Formula  Space group  Theory  Remark  Result
ScRhSb2  P-3m1  r²SCAN  metallic, and in good metals electrons carry most of the heat  bulk modulus divided by modulus of rigidity 2.13; longitudinal acoustic velocity 4.80 km/s; shear-wave speed cs 2.58 km/s; average elastic wave velocity vm 2.88 km/s; Debye temperature 305 K; minimum phonon thermal conductivity 0.70 W/m·K
La4GeAs2Te  P2/m  r2SCAN+rVV10  -  Fermi-level density of states g(EF) in the presence of SOC 0.16 per eV per atom
Li2CuBrCl2  Cmc21  HSE06  -  calculated smallest direct gap 4.21 eV; calculated band gap with SOC 4.18 eV
LiLuPtPb  F-43m  r²SCAN  -  ΔEf -0.80 eV per atom
NaAgOsBr6  P-31c  HSE06  -  calculated bandgap energy 1.26 eV
La2AsN  P2/c  r2SCAN+rVV10  -  electron effective mass in a direction tilted 3 degrees from the perpendicular to the ab plane 0.27 mₑ; electron effective mass at 3° from the a axis 1.0 mₑ; electron effective mass along b 1.6 mₑ
AgCrTiS4  P21/m  r²SCAN  -  net magnetization 0.00 μ_B/atom
BaSrSb2As2  Pm  r2SCAN+rVV10  -  elastic constant C46 3.6 GPa
CaLaY2Co  P4/mmm  r²SCAN  -  avg. Bader vol. (Ca) 21.6 Å³; avg. Bader vol. (La) 33.1 Å³; avg. Bader vol. (Y) 33.3 Å³; avg. Bader vol. (Co) 38.0 Å³
RuZn2Ga  P21/m  r²SCAN  -  atomic volume 13.8 Å3/atom
Ca2MnNi4Ge3  P-4m2  r²SCAN  -  calculated bandgap energy 0.00 eV
Ta2PtSe6  C2/m  r2SCAN+rVV10  -  real permittivity ε′ at 633 nm 11; ε2 at 633 nm 6.4